With r2SCAN+D3(BJ)-ATM, we obtain for columbite-type SnO2 a mean clamped-ion dielectric constant of 4.209 and a static refractive index n(0) averaged over directions of 2.052. In the lab, SnO2 (rutile, P42/mnm) shows an electronic permittivity of 3.92 (low temperature) and a refractive index of 2 (approximate).
With r2SCAN, we obtain for LiZn2ScSe4 (I-42m) (on the lattice of LiZn2GaSe4) (remark: without LO-TO splitting) a maximum zone-center phonon frequency (no LO-TO splitting) of 398 cm^-1.
With r2SCAN, we obtain for Fe5W3 (#155) (remark: without LO-TO splitting) a maximum zone-center phonon frequency (no LO-TO splitting) of 310 cm^-1.
With PBEsol, we obtain for Cd5HgS5Se (P3m1) a K_0 of 59 GPa.
Calculations on MnAg3S4 (#121) with PBEsol yield a total magnetic moment per atom of 0.25 μ_B/atom.
Calculations on W2TiSi2C5 (#160) ([0001] axis strained by +3%, remaining dimensions unchanged) with PBEsol yield a density of states N(E) averaged over approximately E_F ± 0.2 eV of 0.363 states/eV per atom, an elastic strain energy of 13.01 meV per atom and a σ (uniaxial, tension positive) of 11.59 GPa.
With LDA, we obtain for Mg3BN3 (P4/mmm) (+2.4% shear strain between [110] and [001]) a computed band gap of 0.31 eV.
With r2SCAN, we obtain for Cs2Mg2Si2O7 (#162) (remark: doubtful) a direction-averaged hole mass m_h (harmonic mean) of 1.981 mₑ.